Computed values

compound	space group	system	functional	remark	result
Al17O21N3	P1	C on N's site, site 1a at 0.48 0.24 0.51, in the growth that favours it most	r2SCAN with HSE06 band edges	-	formation energy with Fermi level at valence band top (charge +3) -0.63 eV; formation energy with Fermi level at valence band top (charge +2) -0.48 eV
K<sub>5</sub>AgO<sub>2</sub>S	P4/mmm	F<sub>O</sub> defect, growth conditions giving the lowest defect formation energy	r2SCAN+rVV10 with HSE06 band edges	-	formation energy with Fermi level at valence band top (charge +1) -0.08 eV
K<sub>2</sub>TiO<sub>3</sub> (potassium metatitanate)	Cmcm	Cl<sub>O</sub> defect, growth environment most conducive to this defect, lattice site 4c (0, 0.84, 0.25)	r2SCAN with HSE06 band edges	-	formation energy with Fermi level at valence band top (charge +1) -1.85 eV; formation energy with Fermi level at valence band top (charge 0) 1.96 eV
Lu<sub>6</sub>Ge<sub>4</sub>O<sub>17</sub>	P2/c	Cl<sub>O</sub> defect, 4g site at (0.49, 0.42, 0.61), under growth conditions most favorable to the defect	r2SCAN with HSE06 band edges	-	formation energy with Fermi level at valence band top (charge +1) -1.94 eV
Ag<sub>2</sub>GeO<sub>3</sub> (silver metagermanate)	P2<sub>1</sub>2<sub>1</sub>2<sub>1</sub>	Al<sub>Ge</sub> defect, chemical potentials set by the host's decomposition products	r2SCAN with HSE06 band edges	further charges may be stable	formation energy with Fermi level at valence band top (charge 0) 1.16 eV; formation energy with Fermi level at valence band top (charge -1) 1.68 eV
Hf<sub>3</sub>GeO<sub>8</sub>	I-42m	Hf<sub>Ge</sub> defect, growth conditions giving the lowest defect formation energy	r2SCAN with HSE06 band edges	further charges may be stable	formation energy with Fermi level at valence band top (charge 0) 0.85 eV
LiTaF<sub>6</sub> (lithium hexafluorotantalate)	R-3	Hf<sub>Ta</sub> defect, growth conditions giving the lowest defect formation energy	r2SCAN with HSE06 band edges	further charges may be stable	formation energy with Fermi level at valence band top (charge 0) 0.80 eV; formation energy with Fermi level at valence band top (charge -1) 4.77 eV
CaHfTi<sub>2</sub>O<sub>7</sub>	P-1	Co<sub>Hf</sub> defect, most favourable growth environment for this defect, position 2i, (x, y, z) = (0.5, 0.76, 0.97)	r2SCAN with HSE06 band edges	further charges may be stable	formation energy with Fermi level at valence band top (charge +3) -1.87 eV; formation energy with Fermi level at valence band top (charge +2) -0.72 eV; formation energy with Fermi level at valence band top (charge +1) 1.08 eV; formation energy with Fermi level at valence band top (charge 0) 2.28 eV; formation energy with Fermi level at valence band top (charge -1) 3.85 eV; formation energy with Fermi level at valence band top (charge -2) 6.06 eV
Ba4Ti3O10	Fmm2	Nb on Ti's site, site 4a at 0 0 0.49, in the growth that favours it most	r2SCAN with HSE06 band edges	further charges may be stable	formation energy with Fermi level at valence band top (charge +1) -3.30 eV
NiAs-type BaO	P63/mmc	S on O's site, in the growth that favours it most	r2SCAN with HSE06 band edges	-	formation energy with Fermi level at valence band top (charge +2) -0.39 eV; formation energy with Fermi level at valence band top (charge 0) 1.34 eV
Ba2LaNbO6	C2/m	Ti on Nb's site, in the growth that favours it most	r2SCAN with HSE06 band edges	-	formation energy with Fermi level at valence band top (charge -1) 2.69 eV
Li<sub>2</sub>HfO<sub>3</sub> (lithium hafnate)	C2/c	Mn<sub>Hf</sub> defect, growth conditions giving the lowest defect formation energy	r2SCAN with HSE06 band edges	further charges may be stable	formation energy with Fermi level at valence band top (charge +1) -0.15 eV; formation energy with Fermi level at valence band top (charge 0) 0.51 eV
La3GaO6	Cmc21	La on Ga's site, in the growth that favours it most	r2SCAN with HSE06 band edges	-	formation energy with Fermi level at valence band top (charge +1) 0.50 eV
topaz-type Al<sub>2</sub>GeO<sub>4</sub>F<sub>2</sub>	-	Cr<sub>Al</sub> defect, growth conditions giving the lowest defect formation energy	r2SCAN with HSE06 band edges	further charges may be stable	formation energy with Fermi level at valence band top (charge 0) 0.10 eV
calcium metagermanate garnet	-	Cl<sub>O</sub> defect, at (0.07, 0.33, 0.03), Wyckoff 16f, defect E<sub>form</sub> minimized over allowed chemical potentials	r2SCAN with HSE06 band edges	-	formation energy with Fermi level at valence band top (charge +1) -1.14 eV
BaZn3Sn4O12	Im-3	La on Ba's site, in the growth that favours it most	r2SCAN with HSE06 band edges	further charges may be stable; Its formation energy is below zero at every Fermi level, so either the crystal takes up this defect in bulk, or a competing phase that would limit it isn't listed	formation energy with Fermi level at valence band top (charge +1) -3.28 eV; formation energy with Fermi level at valence band top (charge 0) -0.33 eV
B-type scandium oxide	-	Hf<sub>Sc</sub> defect, most favourable growth environment for this defect, position 4i, (x, y, z) = (0.14, 0, 0.49)	r2SCAN with HSE06 band edges	further charges may be stable	formation energy with Fermi level at valence band top (charge +1) -4.07 eV
Ba3(AsO4)2	R-3m	La on Ba's site, site 3a at 0 0 0, in the growth that favours it most	r2SCAN with HSE06 band edges	-	formation energy with Fermi level at valence band top (charge +1) -2.91 eV; formation energy with Fermi level at valence band top (charge 0) 2.29 eV; formation energy with Fermi level at valence band top (charge -1) 6.04 eV
AgAlGe<sub>2</sub>O<sub>6</sub>	C2/c	Al<sub>Ge</sub> defect, chemical potentials set by the host's decomposition products	r2SCAN with HSE06 band edges	further charges may be stable	formation energy with Fermi level at valence band top (charge 0) 0.72 eV; formation energy with Fermi level at valence band top (charge -1) 2.05 eV
β-aluminum fluoride	-	Ho<sub>Al</sub> defect, Wyckoff position 8d at (0.25, 0.25, 0), chemical potential limit that minimizes the defect formation energy	r2SCAN with HSE06 band edges	-	formation energy with Fermi level at valence band top (charge +1) -0.36 eV; formation energy with Fermi level at valence band top (charge 0) 1.71 eV
Bi<sub>12</sub>GeO<sub>20</sub>	I23	Pb<sub>Bi</sub> defect, growth conditions giving the lowest defect formation energy	r2SCAN with HSE06 band edges	further charges may be stable	formation energy with Fermi level at valence band top (charge +1) 0.06 eV
monoclinic aluminum niobate	-	Ti<sub>Nb</sub> defect, growth conditions giving the lowest defect formation energy	r2SCAN with HSE06 band edges	further charges may be stable	formation energy with Fermi level at valence band top (charge 0) 1.54 eV; formation energy with Fermi level at valence band top (charge -1) 2.98 eV
ScTiSbO<sub>6</sub>	P-31c	Al<sub>Ti</sub> defect, growth conditions giving the lowest defect formation energy	r2SCAN with HSE06 band edges	further charges may be stable	formation energy with Fermi level at valence band top (charge 0) 1.35 eV
α-TiNBr	Pmmn	Al on Ti's site, in equilibrium with the phases into which the crystal would decompose	r2SCAN+rVV10 with HSE06 band edges	-	formation energy with Fermi level at valence band top (charge +3) 0.67 eV; formation energy with Fermi level at valence band top (charge +2) 1.40 eV